crystal	space group	case	functional	remark	result	experimental value
orthorhombic InSe	Pnnm	at the lattice parameters of InS	PBEsol	doubtful	arithmetic mean of the Voigt and Reuss shear moduli 23.08 GPa; Hill Young's modulus E<sub>H</sub> 61.41 GPa; polycrystalline Poisson's ratio ν (Hill average) 0.330; isotropic aggregate V<sub>P</sub> 3.614 km s⁻¹; shear sound speed (polycrystalline) 1.820 km s⁻¹; Θ<sub>D</sub> (elastic) 213.4 K	unstrained InSe (hexagonal): Debye temperature = 190 K
hexagonal ScAl<sub>3</sub>C<sub>3</sub>	P6<sub>3</sub>/mmc	-	PBEsol	-	arithmetic mean of the Voigt and Reuss shear moduli 141.5 GPa; Hill Young's modulus E<sub>H</sub> 333.8 GPa; elastic constant C<sub>11</sub> 378.2 GPa; elastic constant C<sub>12</sub> 109.3 GPa; elastic constant C<sub>13</sub> 71.58 GPa; elastic constant C<sub>33</sub> 314.0 GPa	-
wurtzite BeTe	-	-	PET-OMAD-S (machine-learned potential)	-	arithmetic mean of the Voigt and Reuss shear moduli 40.62 GPa; Hill Young's modulus E<sub>H</sub> 99.14 GPa; elastic constant C<sub>11</sub> 117.0 GPa; elastic constant C<sub>12</sub> 36.31 GPa; elastic constant C<sub>13</sub> 22.14 GPa; elastic constant C<sub>33</sub> 136.5 GPa	-
trigonal ordered Hg<sub>0.5</sub>Cd<sub>0.5</sub>Se	P3m1	-	PET-OMat-S (machine-learned potential)	-	arithmetic mean of the Voigt and Reuss shear moduli 14.81 GPa; Hill Young's modulus E<sub>H</sub> 39.76 GPa; elastic constant C<sub>11</sub> 63.19 GPa; elastic constant C<sub>12</sub> 35.62 GPa; elastic constant C<sub>13</sub> 27.50 GPa; elastic constant C<sub>33</sub> 72.00 GPa	-
hexagonal NbMnFe<sub>4</sub>	P6<sub>3</sub>mc	-	SevenNet-0 (machine-learned potential)	-	arithmetic mean of the Voigt and Reuss shear moduli 54.97 GPa; Hill Young's modulus E<sub>H</sub> 146.2 GPa; elastic constant C<sub>11</sub> 207.6 GPa; elastic constant C<sub>12</sub> 101.2 GPa; elastic constant C<sub>13</sub> 103.9 GPa; elastic constant C<sub>33</sub> 263.6 GPa	-
rhombohedral InGaS<sub>3</sub>	R32	-	MACE-MPA-0 (machine-learned potential)	-	arithmetic mean of the Voigt and Reuss shear moduli 21.19 GPa; Hill Young's modulus E<sub>H</sub> 58.41 GPa; elastic constant C<sub>11</sub> 121.6 GPa; elastic constant C<sub>12</sub> 77.72 GPa; elastic constant C<sub>13</sub> 49.62 GPa; elastic constant C<sub>33</sub> 124.4 GPa	-
rhombohedral ordered RuGe<sub>0.25</sub>Si<sub>0.75</sub>	R3	-	PET-MAD-S 1.6 (machine-learned potential)	-	arithmetic mean of the Voigt and Reuss shear moduli 69.37 GPa; Hill Young's modulus E<sub>H</sub> 181.6 GPa; elastic constant C<sub>11</sub> 265.6 GPa; elastic constant C<sub>12</sub> 111.3 GPa; elastic constant C<sub>13</sub> 98.51 GPa; elastic constant C<sub>33</sub> 278.8 GPa	-
Bi2InGaO6	P-6m2	-	SevenNet-0+D3(BJ) (machine-learned potential)	-	arithmetic mean of the Voigt and Reuss shear moduli 37.14 GPa; Hill Young's modulus E<sub>H</sub> 102.5 GPa; elastic constant C<sub>11</sub> 173.4 GPa; elastic constant C<sub>12</sub> 126.6 GPa; elastic constant C<sub>13</sub> 122.7 GPa; elastic constant C<sub>33</sub> 197.5 GPa	-
h-ScN	-	-	MACE-MPA-0 (machine-learned potential)	-	arithmetic mean of the Voigt and Reuss shear moduli 77.98 GPa; Hill Young's modulus E<sub>H</sub> 202.5 GPa; polycrystalline Poisson's ratio ν (Hill average) 0.299; isotropic aggregate V<sub>P</sub> 8.616 km s⁻¹; shear sound speed (polycrystalline) 4.617 km s⁻¹; Θ<sub>D</sub> (elastic) 646.6 K	ScN (Fm-3m): Debye temperature = 721 K
hexagonal WN	P6<sub>3</sub>mc	-	PET-OMat-S (machine-learned potential)	-	arithmetic mean of the Voigt and Reuss shear moduli 91.92 GPa; Hill Young's modulus E<sub>H</sub> 250.2 GPa; elastic constant C<sub>11</sub> 403.3 GPa; elastic constant C<sub>12</sub> 249.9 GPa; elastic constant C<sub>13</sub> 179.6 GPa; elastic constant C<sub>33</sub> 723.6 GPa	WN (phase not stated): Young's modulus = 390 GPa (single crystal)
monoclinic ZrPbGeSiO<sub>8</sub>	P2	-	MACE-MPA-0 (machine-learned potential)	-	arithmetic mean of the Voigt and Reuss shear moduli 72.34 GPa; Hill Young's modulus E<sub>H</sub> 190.8 GPa	-
4H-SnS<sub>2</sub>	-	-	LDA	-	arithmetic mean of the Voigt and Reuss shear moduli 26.84 GPa; Hill Young's modulus E<sub>H</sub> 66.33 GPa; elastic constant C<sub>11</sub> 140.7 GPa; elastic constant C<sub>12</sub> 36.65 GPa; elastic constant C<sub>13</sub> 17.74 GPa	-